Within ωB97X-D3(BJ), gaseous GaCl2(NSi2H6)⁺ (doublet, cation of: dichloro(disilylamido)gallium) is found to have a q_Hirshfeld(Ga) of 0.64 e, a charge on each chlorine atom by Hirshfeld partitioning of -0.08 e, a Hirshfeld charge on the disilylamido ligand of 0.52 e, a Hirshfeld spin on Ga of 0.03, a Hirshfeld spin density on each chlorine atom of 0.01 and a Hirshfeld spin population on the disilylamido ligand of 0.96.
Within DD-RSH-CAM, Sr on Ge's site in diamond-cubic Ge (Fd-3m) (remark: an unsure finite-size correction; not converged with the cell's size; a charge may not be stable; this method missed its lab check on levels) is found to have an E_ZPL (electron capture, initial charge -1) of 0.38 eV.
an O vacancy with added NH near the interface of amorphous Al2O3 on bixbyite In2O3(001) (depth in a-Al2O3 = 0.1 Å, relative to interface 1) was studied in HISS (remark: one site in one model; the same calculation in HSE06 missed its lab check), where its (+2/+1) charge-transition level measured from the valence-band top of bixbyite In2O3 equals 0.87 eV and its (+1/0) charge-transition level measured from the valence-band top of bixbyite In2O3 equals 1.76 eV.
Within ωB97M-V//ωB97X-D3(BJ), the gas-phase dissociation GeH3(iPr) → GeH2(iPr) + H (remark: not checked against measurements) is found to have a dissociation energy at 0 K of 3.56 eV.
the H-transfer step from adsorbed CH3C(C)C(CH)(CH3)O to the Ru(0001) surface, CH3C(C)C(CH)(CH3)O* → CH3C(C)C(C)(CH3)O* + H* was studied in r²SCAN+rVV10//rev-vdW-DF2 (remark: not checked against measurements), where its energy of reaction with all species adsorbed separately equals -0.47 eV.
the reaction CH3C(O)2CHC(CH)O* + O* → CH3C(O)2CHC(C)O* + OH* on Mo(110) was studied in harmonic transition-state theory on optB88-vdW//rev-vdW-DF2 (remark: the same calculation in rev-vdW-DF2 missed its lab check on barriers), where its base-10 logarithm of the per-site forward rate constant in s⁻¹ at 200 °C and unit coverages equals -1.7, its base-10 logarithm of the per-site forward rate constant in s⁻¹ at 300 °C and unit coverages equals 0.9, its base-10 logarithm of the per-site forward rate constant in s⁻¹ at 400 °C and unit coverages equals 2.7 and its common logarithm of the rate constant of the back reaction in s⁻¹ per site, at 300 °C and unit coverages equals 8.3.
Within r²SCAN+rVV10, the reaction AsH3(g) → AsH2* + H* (dissociative adsorption) at the two atoms of one dimer (bare Si and bare Si) on clean Si(001)-2×1 (2.36 nm² cell) is found to have an As-Si bond length of the newly formed bond in the product of 2.38 angstrom and a H-Si bond length of the newly formed bond in the product of 1.49 angstrom.
Within r²SCAN, a Pd substitutional on In in c-indium sesquioxide (In site with S6 symmetry, charge state +1) is found to have a d(Pd–O) for the 6 closest O atoms of 2.04 angstrom and a spring constant along the Pd–O axis for each of the 6 nearest O atoms of 7.6 eV/Å².